DFT results

formula & space group & system & theory & remark & result \\
\hline
monoclinic Cu2GeS3 & Cc & -0.8% uniaxial strain along [001] & GGA-PBEsol & - & lowest optical-branch frequency at the BZ center (negative for an imaginary mode) 65.12 1/cm \\
K$_{2}$H$_{2}$IBr$_{3}$ & #156 & - & r2SCAN meta-GGA & - & ⟨ε$_{∞}$⟩ 2.384; directionally averaged long-wavelength refractive index 1.544; double refraction (n$_{e}$ − n$_{o}$) 0.271 \\
InPbTe & R-3m & - & TASK & - & near-Fermi-level density of states (DOS, window half-width ≈ 0.2 eV) 0.142 states/eV per atom \\
Cd2MgSTe2 & P3m1 & - & MS-PBEl & - & theoretical energy gap 0.85 eV \\
AlNbO4 & Cmmm & - & r2SCAN+rVV10 & - & electron band mass 0.91 m0 \\
C-type Lu$_{2}$Si$_{2}$O$_{7}$ & - & (100) plane strained biaxially by -3% & r2SCAN meta-GGA & - & static dielectric constant 8.6 \\
Li$_{3}$UO$_{4}$ & #139 & - & r2SCAN meta-GGA & - & mean atomic volume 10.4 Å^3/atom \\
Ti$_{2}$CoPtNi$_{2}$Zn$_{2}$ & #21 & - & GGA-PBEsol & - & ΔE$_{f}$ -0.51 eV atom⁻¹ \\
Li2HfCl6 & P-31m & - & r2SCAN+D3(BJ) & - & lowest optical-branch frequency at the BZ center (negative for an imaginary mode) 89.25 1/cm \\
Ti$_{2}$MnFePt$_{4}$ & #65 & - & HSE06 hybrid DFT & - & magnetic moment per atom 0.98 μB/atom \\
VNIBr3 & P-1 & - & PET-MAD-S 1.6+D3(BJ) (machine-learned potential) & without LO-TO splitting & highest phonon wavenumber at q = 0 (without LO–TO splitting) 1045 1/cm \\
ZrTiMo2Si4 & Pm & - & r2SCAN meta-GGA & - & mean atomic volume 15.1 Å^3/atom \\